crystal & space group & system & method & remark & result \\
\hline
MgZn7Se8 & F-43m & Ru on Mg's site, an ordered alloy & r2SCAN with HSE06 band edges & such peaks were too low in GaN & emission peak if radiative (electron capture at charge +2) 1.54 eV \\
2H-molybdenum(IV) telluride & P63/mmc & point defect Na_Mo & r2SCAN+rVV10 with HSE06 band edges & such peaks were too low in GaN & emission peak if radiative (hole capture at charge -2) 0.66 eV \\
Al8SbAs7 & F-43m & interstitial C, an ordered alloy & r2SCAN with HSE06 band edges & a lower state may be missing; such peaks were too low in GaN & emission peak if radiative (electron capture at charge +1) 0.92 eV \\
tetragonal ordered Ga0.5Al0.5Sb & P-4m2 & point defect Ni_Ga, alloy with ordered site occupancies & r2SCAN+rVV10 with HSE06 band edges & such peaks were too low in GaN; this method missed its lab check on levels & emission peak if radiative (electron capture at charge 0) 0.55 eV \\
alpha-quartz germanium(IV) oxide & - & point defect F_i & hybrid DFT (HSE06) & a lower state may be missing; this method missed its lab check on levels & emission peak if radiative (electron capture at charge 0) 1.29 eV \\
α-dibismuth tritelluride & - & point defect Fe_Bi & r2SCAN+rVV10 with HSE06 band edges & not converged with the cell's size; such peaks were too low in GaN; this method missed its lab check on levels & emission peak if radiative (electron capture at charge 0) 0.25 eV \\
rhombohedral lanthanum aluminium oxide & R-3c & point defect Cu_i & r2SCAN with HSE06 band edges & a lower state may be missing; such peaks were too low in GaN & emission peak if radiative (electron capture at charge +2) 1.83 eV \\
Ga7AlAs8 & F-43m & Sb on Al's site, an ordered alloy & r2SCAN with HSE06 band edges & such peaks were too low in GaN & emission peak if radiative (electron capture at charge +2) 0.55 eV \\
orthorhombic lead(II) zirconate & Pbam & point defect Mn_Zr & r2SCAN with HSE06 band edges & such peaks were too low in GaN; this method missed its lab check on levels & emission peak if radiative (electron capture at charge 0) 0.75 eV \\
tetragonal ordered Mg0.5Zn0.5Se & P-4m2 & point defect Nb_Mg, alloy with ordered site occupancies & r2SCAN+rVV10 with HSE06 band edges & such peaks were too low in GaN & emission peak if radiative (electron capture at charge +2) 1.71 eV \\
magnesium aluminium oxide spinel & - & point defect Ti_Mg & r2SCAN with HSE06 band edges & such peaks were too low in GaN; this method missed its lab check on levels & emission peak if radiative (hole capture at charge +1) 2.55 eV \\
cubic ordered Mg0.25Zn0.75Se & P-43m & point defect Pd_i, alloy with ordered site occupancies & r2SCAN with HSE06 band edges & a lower state may be missing; such peaks were too low in GaN & emission peak if radiative (electron capture at charge +1) 1.20 eV \\
cubic strontium titanium trioxide & Pm-3m & point defect Pt_i & r2SCAN with HSE06 band edges & a lower state may be missing; a charge may not be stable; such peaks were too low in GaN & emission peak if radiative (electron capture at charge +3) 1.85 eV \\
ferroelectric lithium metaniobate & R3c & point defect Br_O & r2SCAN with HSE06 band edges & such peaks were too low in GaN; this method missed its lab check on levels & emission peak if radiative (electron capture at charge +2) 2.63 eV \\
Ga3AlP4 & P-43m & interstitial Ru, an ordered alloy & r2SCAN with HSE06 band edges & a lower state may be missing; such peaks were too low in GaN & emission peak if radiative (electron capture at charge +1) 1.06 eV \\
cubic ordered In0.25Al0.75P & P-43m & point defect Mo_i, alloy with ordered site occupancies & r2SCAN with HSE06 band edges & a lower state may be missing; such peaks were too low in GaN & emission peak if radiative (hole capture at charge 0) 1.08 eV \\